Computed values

formula, space group, method, result
Sr-Ca-Mg compound SrCa5Mg4, P4/mmm, r2SCAN, average partial charge on strontium by Bader partitioning 0.80 e; average partial charge on calcium by Bader partitioning 0.95 e; average partial charge on magnesium by Bader partitioning -1.38 e
YPu2I6 (yttrium plutonium iodide), C2/m, r²SCAN+rVV10, average partial charge on yttrium by Bader partitioning 1.80 e; average partial charge on plutonium by Bader partitioning 1.19 e; average partial charge on iodine by Bader partitioning -0.70 e
Cs3CeU2S6 (cesium cerium uranium sulfide), C2/m, r²SCAN+rVV10, average partial charge on cesium by Bader partitioning 0.78 e; average partial charge on cerium by Bader partitioning 1.84 e; average partial charge on uranium by Bader partitioning 1.95 e; average partial charge on sulfur by Bader partitioning -1.35 e
Sc-Hf-Ir compound ScHf3Ir4, Pmmm, r2SCAN, average partial charge on scandium by Bader partitioning 1.62 e; average partial charge on hafnium by Bader partitioning 1.76 e; average partial charge on iridium by Bader partitioning -1.72 e
Ag-Zn compound AgZn15, P-6m2, r2SCAN, average partial charge on silver by Bader partitioning -0.38 e; average partial charge on zinc by Bader partitioning 0.03 e
La3CeNd2N6 (lanthanum cerium neodymium nitride), C2/m, r2SCAN, average partial charge on lanthanum by Bader partitioning 1.74 e; average partial charge on cerium by Bader partitioning 1.93 e; average partial charge on neodymium by Bader partitioning 1.81 e; average partial charge on nitrogen by Bader partitioning -1.80 e
La2RhPtGe4, Amm2, r2SCAN, average partial charge on lanthanum by Bader partitioning 1.58 e; average partial charge on rhodium by Bader partitioning -0.92 e; average partial charge on platinum by Bader partitioning -1.27 e; average partial charge on germanium by Bader partitioning -0.24 e
Hf4Se (hafnium selenide), I-42d, r2SCAN, average partial charge on hafnium by Bader partitioning 0.42 e; average partial charge on selenium by Bader partitioning -1.67 e